First-principles data

amorphous In-Ga-Zn-O (In:Ga:Zn = 1:4:1), O atom (neighbours Ga at 1.85 Å (which has 4 O), Ga at 1.95 Å (5 O), In at 2.10 Å (5 O); 2.66 Å from the defect) at an O vacancy (charge 0; the missing O was bonded to 3 In and 1 Ga; nearest metals Ga at 1.6 Å, In at 1.8 Å, In at 2.6 Å, In at 2.7 Å and Ga at 3.2 Å), broadening of 1 eV, energy axis shifted so the ZnO peak matches experiment | LAK with a full core hole on r2SCAN geometries (remark: not checked against measurements; a learned potential made the glass) | O K-edge XANES peak height (absolute cross section, peak 1 of 3) 1.01 Mb | oxygen K-edge photoabsorption cross section at peak 2 of 3 0.65 Mb | O K-edge absorption cross section at the 3rd of 3 peaks 0.60 Mb
the aqueous cleavage of the Si-Si bond of SiHF-Si on an edge of a ten-atom cage cut from silicon and capped with H, as on a (100) face (a cluster model of silicon) by F⁻ with NH4⁺, 3 further explicit waters, etchant at 1 mol/L, its parts already together, associative path | r2SCAN-D4/SMD//B3LYP-D4 (remark: this method missed its lab check; in ωB97M-V/SMD it lies below a neighboring minimum, so is no barrier from that side) | free energy of the Si–O bond-forming transition state TS3 relative to the isolated reactants at 25 °C 59.6 kJ/mol
gas-phase dissociation YCl2(SMe)⁺ → YCl2 + SMe⁺ (rearranged) | ωB97M-V//ωB97X-D3(BJ) (remark: not checked against measurements) | fragmentation energy at 0 K 2.98 eV
a single Ag adatom on Zr(0001) | PBEsol (remark: the same calculation in r2SCAN+rVV10 missed its lab check on barriers) | ΔE_hop, easy direction 0.051 eV
F adsorbed on clean Ru(10-10), coverage 13.1 nm⁻², reaction 1/2 F2(g) → F(surface), cell area 0.92 nm² | rev-vdW-DF2//r2SCAN+rVV10 (remark: r2SCAN+rVV10 missed its lab check; r2SCAN+rVV10's magnetism here may be an artefact) | mean energy of reaction for building up this coverage from zero -2.99 eV | average ΔE of reaction over the coverage range from 8.7 per nm² to the present coverage -2.70 eV
aqueous oxidation of the Si-H bond of Si(OH)-H on an edge of a ten-atom cage cut from silicon and capped with H, as on a (100) face (a cluster model of silicon) by ClO⁻, stepwise oxidation mechanism, 3 additional explicit waters, etchant concentration 1 mol/L | ωB97M-V/SMD//B3LYP-D4 (remark: this method missed its lab check; only the oxidant's O transfer was searched, and its Cl transfer may be much faster) | contribution of the gas-phase electronic energy to Δ‡G at T = 25 °C -71.5 kJ/mol | continuum solvation term of the activation Gibbs energy ΔG‡ at 25 °C 76.4 kJ/mol | vibrational zero-point term in the activation Gibbs energy at T = 25 °C 3.2 kJ/mol | thermal contribution to the activation enthalpy (excluding zero-point energy) at 25 °C 1.3 kJ/mol | entropic component of the activation free energy (−TΔS, 25 °C) 56.0 kJ/mol
dissociative ionization of isolated TiCl3(Me-amd) by electron impact, forming the TiCl3⁺ ion, a neutral Me-amd fragment and 2 electrons, Me-amd: N,N'-dimethylacetamidinato | B2GP-PLYP-D3(BJ)//ωB97X-D3(BJ) (remark: not checked against measurements) | thermochemical onset at 0 K 12.69 eV
OH-functionalized amorphous SiO2 (4.1 groups/nm²), reaction (O)2SiHCl* + H2O → (O)2SiH(OH)* + HCl (co-reactant's ligand exchange; following O-H* + SiHCl3 → O-SiHCl2* + HCl and then O-H* + O-SiHCl2* → (O)2SiHCl* + HCl; the grafted Si is bonded to two O of the surface), simulation cell of area 1.45 nm² | r2SCAN+rVV10 (remark: one patch of a glass that a learned potential made; the saddle may be that of another motion) | ΔZPE (adsorbed reactants → transition state) 0.04 eV | zero-point energy correction to the transition-state energy relative to the separated reactants 0.13 eV